Simulation summary

NaCmMo2O8 [I-4] by r2SCAN shifted to the HSE06 gap → refractive index in the long-wavelength limit 2.09, electronic part of the relative permittivity (εel) 4.36, real part of the complex refractive index at 589 nm 2.14, birefringence in the long-wavelength limit 0.063, 589 nm birefringence 0.068, νd 29
Ti5Mn3CaSr7O24 [Cm] by r2SCAN+U shifted to the HSE06 gap → refractive index in the long-wavelength limit 2.33, electronic part of the relative permittivity (εel) 5.44, real part of the complex refractive index at 589 nm 2.50, birefringence in the long-wavelength limit 0.036, 589 nm birefringence 0.087, direct absorption edge (α = 1 μm⁻¹) 2.49 eV
C8H8Cl2CuN4O8 [C2/c] by r2SCAN+rVV10 shifted to the HSE06 gap → refractive index in the long-wavelength limit 1.71, electronic part of the relative permittivity (εel) 2.93, real part of the complex refractive index at 589 nm 1.74, birefringence in the long-wavelength limit 0.117, 589 nm birefringence 0.125, νd 32
Cr2Ag2AsS6 [C2/m] by r2SCAN shifted to the HSE06 gap → refractive index in the long-wavelength limit 3.08, electronic part of the relative permittivity (εel) 9.46, real part of the complex refractive index at 589 nm 3.89, birefringence in the long-wavelength limit 0.273, 589 nm birefringence 1.036, direct absorption edge (α = 1 μm⁻¹) 1.21 eV
Tl6IBr5 [C2/m] by r2SCAN+rVV10 shifted to the HSE06 gap → refractive index in the long-wavelength limit 2.24, electronic part of the relative permittivity (εel) 5.04, real part of the complex refractive index at 589 nm 2.39, birefringence in the long-wavelength limit 0.011, 589 nm birefringence 0.013, direct absorption edge (α = 1 μm⁻¹) 2.71 eV
TlBa2PrCu2O7 [P4/mmm] by r2SCAN shifted to the HSE06 gap → refractive index in the long-wavelength limit 2.36, electronic part of the relative permittivity (εel) 5.57, real part of the complex refractive index at 589 nm 2.62, birefringence in the long-wavelength limit 0.201, 589 nm birefringence 0.397, direct absorption edge (α = 1 μm⁻¹) 2.41 eV
CoSrF6 [C2/m] by r2SCAN+U shifted to the HSE06 gap → refractive index in the long-wavelength limit 1.72, electronic part of the relative permittivity (εel) 2.97, real part of the complex refractive index at 589 nm 1.77, birefringence in the long-wavelength limit 0.069, 589 nm birefringence 0.077, νd 22
ZnSi64 [P-43m] by r2SCAN shifted to the HSE06 gap → refractive index in the long-wavelength limit 4.29, electronic part of the relative permittivity (εel) 18.4, real part of the complex refractive index at 589 nm 3.77, direct absorption edge (α = 1 μm⁻¹) 0.53 eV, computed onset energy in excess of the band gap Eg 0.37 eV, direct absorption edge (α = 10 μm⁻¹) 0.68 eV
VNi2BO6 [Pnma] by r2SCAN+U shifted to the HSE06 gap → refractive index in the long-wavelength limit 2.33, electronic part of the relative permittivity (εel) 5.41, real part of the complex refractive index at 589 nm 2.48, birefringence in the long-wavelength limit 0.219, 589 nm birefringence 0.273, νd 9.2
CsLaMnTe3 [Cmcm] by r2SCAN+rVV10 shifted to the HSE06 gap → refractive index in the long-wavelength limit 2.42, electronic part of the relative permittivity (εel) 5.88, real part of the complex refractive index at 589 nm 2.69, birefringence in the long-wavelength limit 0.186, 589 nm birefringence 0.322, direct absorption edge (α = 1 μm⁻¹) 2.63 eV
NbTaTh2N6 [P21/c] by r2SCAN shifted to the HSE06 gap → refractive index in the long-wavelength limit 3.36, electronic part of the relative permittivity (εel) 11.3, real part of the complex refractive index at 589 nm 3.95, birefringence in the long-wavelength limit 0.023, 589 nm birefringence 0.609, direct absorption edge (α = 1 μm⁻¹) 1.50 eV
K4(O2)Br3 [C2/c] by r2SCAN+rVV10 shifted to the HSE06 gap → refractive index in the long-wavelength limit 1.54, electronic part of the relative permittivity (εel) 2.38, real part of the complex refractive index at 589 nm 1.56, birefringence in the long-wavelength limit 0.027, 589 nm birefringence 0.029, νd 46
PuNa3Sb2Se6 [C2/m] by r2SCAN+rVV10 shifted to the HSE06 gap → refractive index in the long-wavelength limit 2.83, electronic part of the relative permittivity (εel) 7.99, real part of the complex refractive index at 589 nm 3.13, birefringence in the long-wavelength limit 0.268, 589 nm birefringence 0.398, direct absorption edge (α = 1 μm⁻¹) 2.32 eV
NpK2Br6 [P-31m] by r2SCAN+rVV10 shifted to the HSE06 gap → refractive index in the long-wavelength limit 1.72, electronic part of the relative permittivity (εel) 2.95, real part of the complex refractive index at 589 nm 1.76, birefringence in the long-wavelength limit 0.016, 589 nm birefringence 0.018, νd 24
USrBa2O6 [Fm-3m] by r2SCAN shifted to the HSE06 gap + spin-orbit coupling → refractive index in the long-wavelength limit 1.91, electronic part of the relative permittivity (εel) 3.65, real part of the complex refractive index at 589 nm 1.95, νd 38, direct absorption edge (α = 1 μm⁻¹) 4.61 eV, computed onset energy in excess of the band gap Eg 0.72 eV
C10H13NO5Rh [P-1] by r2SCAN+rVV10 shifted to the HSE06 gap → refractive index in the long-wavelength limit 1.79, electronic part of the relative permittivity (εel) 3.19, real part of the complex refractive index at 589 nm 1.83, birefringence in the long-wavelength limit 0.338, 589 nm birefringence 0.395, νd 22
MgTi2O10P2 [P21/c] by r2SCAN shifted to the HSE06 gap → refractive index in the long-wavelength limit 1.85, electronic part of the relative permittivity (εel) 3.41, real part of the complex refractive index at 589 nm 1.89, birefringence in the long-wavelength limit 0.168, 589 nm birefringence 0.185, νd 32
Rb4OBr2 [I4/mmm] by r2SCAN+rVV10 shifted to the HSE06 gap → refractive index in the long-wavelength limit 1.62, electronic part of the relative permittivity (εel) 2.63, real part of the complex refractive index at 589 nm 1.66, birefringence in the long-wavelength limit 0.033, 589 nm birefringence 0.088, direct absorption edge (α = 1 μm⁻¹) 2.34 eV
V10Mg9O24 [P-1] by r2SCAN+U shifted to the HSE06 gap → refractive index in the long-wavelength limit 1.98, electronic part of the relative permittivity (εel) 3.94, real part of the complex refractive index at 589 nm 2.06, birefringence in the long-wavelength limit 0.071, 589 nm birefringence 0.112, direct absorption edge (α = 1 μm⁻¹) 2.95 eV
Tl2SbF5 [Cmcm] by r2SCAN+rVV10 shifted to the HSE06 gap → refractive index in the long-wavelength limit 1.87, electronic part of the relative permittivity (εel) 3.52, real part of the complex refractive index at 589 nm 1.92, birefringence in the long-wavelength limit 0.073, 589 nm birefringence 0.084, νd 26
NiKBr3 [P63/mmc] by r2SCAN+U+rVV10 shifted to the HSE06 gap → refractive index in the long-wavelength limit 1.88, electronic part of the relative permittivity (εel) 3.54, real part of the complex refractive index at 589 nm 1.94, birefringence in the long-wavelength limit 0.023, 589 nm birefringence 0.025, νd 21
Bi2ZnCaSr [Cmc21] by r2SCAN+rVV10 shifted to the HSE06 gap → refractive index in the long-wavelength limit 3.77, electronic part of the relative permittivity (εel) 14.2, real part of the complex refractive index at 589 nm 4.59, birefringence in the long-wavelength limit 0.060, 589 nm birefringence 0.108, direct absorption edge (α = 1 μm⁻¹) 0.45 eV
KCaCuF6 [Imma] by r2SCAN shifted to the HSE06 gap → refractive index in the long-wavelength limit 1.58, electronic part of the relative permittivity (εel) 2.48, real part of the complex refractive index at 589 nm 1.62, birefringence in the long-wavelength limit 0.038, 589 nm birefringence 0.048, νd 15
C20H20Br4I2N4 [P-1] by r2SCAN+rVV10 shifted to the HSE06 gap → refractive index in the long-wavelength limit 1.91, electronic part of the relative permittivity (εel) 3.64, real part of the complex refractive index at 589 nm 1.97, birefringence in the long-wavelength limit 0.391, 589 nm birefringence 0.457, νd 19